First-principles data

At the r2SCAN+rVV10 level, C24H20Mn3N10O10 (P-1, triclinic) shows an electron occupation of the 2p subshell per nitrogen atom of 3.3, a barycentre of the filled part of the N 2p band referenced to the valence band edge Ev of -5.46 eV, an electron occupation of the 1s subshell per hydrogen atom of 0.6 and a barycentre of the filled part of the H 1s band referenced to the valence band edge Ev of -7.31 eV.
At the r2SCAN+U+rVV10 level, CrYBr6 (C2, monoclinic) shows an electron occupation of the 4d subshell per yttrium atom of 1.7, an electron occupation of the 3d subshell per chromium atom of 4.5, a barycentre of the filled part of the Cr 3d band referenced to the valence band edge Ev of -2.12 eV, an electron occupation of the 4p subshell per bromine atom of 5.3 and a barycentre of the filled part of the Br 4p band referenced to the valence band edge Ev of -1.64 eV.
According to DFT (r2SCAN), Co5Fe2Ge (Pbam, orthorhombic) has an electron occupation of the 4p subshell per germanium atom of 3.3 and a centre of gravity of the occupied Ge 4p states with respect to the Fermi energy of -4.88 eV.
At the DFT (r2SCAN) level, InLa12Ge5 (Immm, orthorhombic) shows an electron occupation of the 5d subshell per lanthanum atom of 2.1, a centre of gravity of the occupied La 5d states with respect to the Fermi energy of -1.39 eV, an electron occupation of the 4f subshell per lanthanum atom of 0.1, a centre of gravity of the occupied La 4f states with respect to the Fermi energy of -1.14 eV, an electron occupation of the 5s subshell per indium atom of 1.2 and a centre of gravity of the occupied In 5s states with respect to the Fermi energy of -5.15 eV.
At the DFT (r2SCAN) level, Fe4Sc3Ge4 (Immm, orthorhombic) shows an electron occupation of the 4p subshell per germanium atom of 3.4 and a centre of gravity of the occupied Ge 4p states with respect to the Fermi energy of -3.29 eV.
At the DFT (r2SCAN) level, Mn4P3 (C2/m, monoclinic) shows an electron occupation of the 3d subshell per manganese atom of 5.7, a centre of gravity of the occupied Mn 3d states with respect to the Fermi energy of -2.96 eV, an electron occupation of the 3p subshell per phosphorus atom of 4.0 and a centre of gravity of the occupied P 3p states with respect to the Fermi energy of -4.54 eV.
According to r2SCAN+rVV10, ThTl2I2Br4 (C2/m, monoclinic) has an electron occupation of the 5p subshell per iodine atom of 5.2, a barycentre of the filled part of the I 5p band referenced to the valence band edge Ev of -0.82 eV, an electron occupation of the 4p subshell per bromine atom of 5.3 and a barycentre of the filled part of the Br 4p band referenced to the valence band edge Ev of -1.63 eV.
At the DFT (r2SCAN) level, Mg4RhIrIn2 (P-6m2) shows an electron occupation of the 4d subshell per rhodium atom of 8.8, a centre of gravity of the occupied Rh 4d states with respect to the Fermi energy of -2.21 eV, an electron occupation of the 5d subshell per iridium atom of 8.5, a centre of gravity of the occupied Ir 5d states with respect to the Fermi energy of -2.38 eV, an electron occupation of the 5s subshell per indium atom of 1.4 and a centre of gravity of the occupied In 5s states with respect to the Fermi energy of -5.98 eV.
According to r2SCAN+rVV10, Ho4Te3S4 (C2/m, monoclinic) has an electron occupation of the 5d subshell per holmium atom of 1.9, an electron occupation of the 5s subshell per tellurium atom of 1.8, a barycentre of the filled part of the Te 5s band referenced to the valence band edge Ev of -10.29 eV, an electron occupation of the 5p subshell per tellurium atom of 4.4, a barycentre of the filled part of the Te 5p band referenced to the valence band edge Ev of -1.86 eV and an electron occupation of the 3p subshell per sulfur atom of 4.7.
At the DFT (r2SCAN) level, ThV2O7·2H2O (P-1) shows an electron occupation of the 6d subshell per thorium atom of 1.3, a barycentre of the filled part of the Th 6d band referenced to the valence band edge Ev of -3.07 eV, an electron occupation of the 5f subshell per thorium atom of 0.5, a barycentre of the filled part of the Th 5f band referenced to the valence band edge Ev of -1.94 eV, an electron occupation of the 3d subshell per vanadium atom of 2.9 and a barycentre of the filled part of the V 3d band referenced to the valence band edge Ev of -2.91 eV.
At the DFT (r2SCAN) level, silver metaniobate (Cmcm, orthorhombic) shows an electron occupation of the 4d subshell per silver atom of 9.9, a barycentre of the filled part of the Ag 4d band referenced to the valence band edge Ev of -1.43 eV, an electron occupation of the 4d subshell per niobium atom of 2.5, a barycentre of the filled part of the Nb 4d band referenced to the valence band edge Ev of -4.64 eV, an electron occupation of the 2p subshell per oxygen atom of 4.9 and a barycentre of the filled part of the O 2p band referenced to the valence band edge Ev of -3.21 eV.
At the r2SCAN+rVV10 level, PuAc3Rb4Te8 (R-3m, rhombohedral) shows an electron occupation of the 5f subshell per plutonium atom of 5.3, a barycentre of the filled part of the Pu 5f band referenced to the valence band edge Ev of -0.62 eV, an electron occupation of the 5s subshell per tellurium atom of 1.7, a barycentre of the filled part of the Te 5s band referenced to the valence band edge Ev of -9.81 eV, an electron occupation of the 5p subshell per tellurium atom of 4.7 and a barycentre of the filled part of the Te 5p band referenced to the valence band edge Ev of -1.46 eV.
At the r2SCAN+rVV10 level, BiGa2Sr (P21/m, monoclinic) shows an electron occupation of the 4s subshell per gallium atom of 1.2, a centre of gravity of the occupied Ga 4s states with respect to the Fermi energy of -6.23 eV, an electron occupation of the 4p subshell per gallium atom of 2.2, an electron occupation of the 6s subshell per bismuth atom of 1.8, a centre of gravity of the occupied Bi 6s states with respect to the Fermi energy of -10.53 eV and an electron occupation of the 6p subshell per bismuth atom of 3.8.
At the r2SCAN+U level, PuHgCuO5 (C2/c, monoclinic) shows an electron occupation of the 5f subshell per plutonium atom of 4.8, a barycentre of the filled part of the Pu 5f band referenced to the valence band edge Ev of -1.96 eV, an electron occupation of the 2p subshell per oxygen atom of 4.7 and a barycentre of the filled part of the O 2p band referenced to the valence band edge Ev of -3.09 eV.
At the r2SCAN+rVV10 level, C8H14N2O7 (P-1, triclinic) shows an electron occupation of the 2p subshell per carbon atom of 2.5, a barycentre of the filled part of the C 2p band referenced to the valence band edge Ev of -5.31 eV, an electron occupation of the 1s subshell per hydrogen atom of 0.5, a barycentre of the filled part of the H 1s band referenced to the valence band edge Ev of -6.31 eV, an electron occupation of the 2p subshell per oxygen atom of 4.8 and a barycentre of the filled part of the O 2p band referenced to the valence band edge Ev of -3.63 eV.
According to DFT (r2SCAN), Y3Rh7As4 (C2/m) has an electron occupation of the 4d subshell per yttrium atom of 2.1, a centre of gravity of the occupied Y 4d states with respect to the Fermi energy of -3.04 eV, an electron occupation of the 4d subshell per rhodium atom of 8.3, a centre of gravity of the occupied Rh 4d states with respect to the Fermi energy of -2.73 eV, an electron occupation of the 4s subshell per arsenic atom of 1.5 and a centre of gravity of the occupied As 4s states with respect to the Fermi energy of -12.41 eV.
At the DFT (r2SCAN) level, Al3Pt4ScSr2 (P-4m2, tetragonal) shows an electron occupation of the 3d subshell per scandium atom of 1.8, a centre of gravity of the occupied Sc 3d states with respect to the Fermi energy of -2.60 eV, an electron occupation of the 5d subshell per platinum atom of 9.1, a centre of gravity of the occupied Pt 5d states with respect to the Fermi energy of -3.72 eV, an electron occupation of the 3p subshell per aluminum atom of 2.3 and a centre of gravity of the occupied Al 3p states with respect to the Fermi energy of -3.14 eV.
At the DFT (r2SCAN) level, Pt2LaCa2 (P21/m, monoclinic) shows an electron occupation of the 5d subshell per lanthanum atom of 2.3, a centre of gravity of the occupied La 5d states with respect to the Fermi energy of -2.42 eV, an electron occupation of the 4f subshell per lanthanum atom of 0.2, a centre of gravity of the occupied La 4f states with respect to the Fermi energy of -2.55 eV, an electron occupation of the 5d subshell per platinum atom of 9.2 and a centre of gravity of the occupied Pt 5d states with respect to the Fermi energy of -3.14 eV.
According to r2SCAN+rVV10, FeLaC (Fmmm, orthorhombic) has an electron occupation of the 2p subshell per carbon atom of 3.2 and a centre of gravity of the occupied C 2p states with respect to the Fermi energy of -4.22 eV.
According to DFT (r2SCAN), CePd2Zn3 (P6/mmm) has an electron occupation of the 5d subshell per cerium atom of 2.5, a centre of gravity of the occupied Ce 5d states with respect to the Fermi energy of -2.33 eV, an electron occupation of the 4f subshell per cerium atom of 1.1, a centre of gravity of the occupied Ce 4f states with respect to the Fermi energy of -0.37 eV, an electron occupation of the 4d subshell per palladium atom of 9.4 and a centre of gravity of the occupied Pd 4d states with respect to the Fermi energy of -3.28 eV.
According to r2SCAN+rVV10, Nb2Cs3AsSe11 (Cc, monoclinic) has an electron occupation of the 5p subshell per cesium atom of 6.0, a barycentre of the filled part of the Cs 5p band referenced to the valence band edge Ev of -7.93 eV, an electron occupation of the 4d subshell per niobium atom of 4.0, an electron occupation of the 4s subshell per arsenic atom of 1.8, a barycentre of the filled part of the As 4s band referenced to the valence band edge Ev of -10.62 eV and an electron occupation of the 4p subshell per arsenic atom of 3.0.
According to DFT (r2SCAN), In2NiLa (Cmcm, orthorhombic) has an electron occupation of the 5d subshell per lanthanum atom of 2.2, a centre of gravity of the occupied La 5d states with respect to the Fermi energy of -2.13 eV, an electron occupation of the 4f subshell per lanthanum atom of 0.2, a centre of gravity of the occupied La 4f states with respect to the Fermi energy of -1.43 eV, an electron occupation of the 3d subshell per nickel atom of 8.9 and a centre of gravity of the occupied Ni 3d states with respect to the Fermi energy of -1.65 eV.
According to DFT (r2SCAN), PaBa2TlO6 (C2/m, monoclinic) has an electron occupation of the 6d subshell per protactinium atom of 1.8, a barycentre of the filled part of the Pa 6d band referenced to the valence band edge Ev of -2.94 eV, an electron occupation of the 5f subshell per protactinium atom of 1.6, a barycentre of the filled part of the Pa 5f band referenced to the valence band edge Ev of -1.80 eV, an electron occupation of the 2p subshell per oxygen atom of 4.9 and a barycentre of the filled part of the O 2p band referenced to the valence band edge Ev of -1.94 eV.
According to DFT (r2SCAN), Zr2V3Rh (R-3m) has an electron occupation of the 4d subshell per zirconium atom of 3.1, a centre of gravity of the occupied Zr 4d states with respect to the Fermi energy of -1.58 eV, an electron occupation of the 3d subshell per vanadium atom of 3.9, a centre of gravity of the occupied V 3d states with respect to the Fermi energy of -1.33 eV, an electron occupation of the 4d subshell per rhodium atom of 8.2 and a centre of gravity of the occupied Rh 4d states with respect to the Fermi energy of -3.46 eV.